DFT results

r2SCAN+rVV10, contact part predicts that Fe2Ba3O6 [I4/mmm] (element: Fe) has a Bhf at Fe (Fermi contact term) of 29.8 T.